Substitutional Ge on the Ga site (Ge(Ga)) in orthorhombic intermetallic Y5Ru2Ga (Fmmm) (on 1 of 4 sublattice sites) was studied in PBEsol, where its density of states within about 0.4 eV of the Fermi level equals 0.794 states/eV per atom.
Within WC, substitutional Y on the La site (Y(La)) in tetragonal LaTiPO (P4/nmm) (on 1 of 8 sublattice sites) is found to have a density of states within about 0.4 eV of the Fermi level of 0.501 states/eV per atom.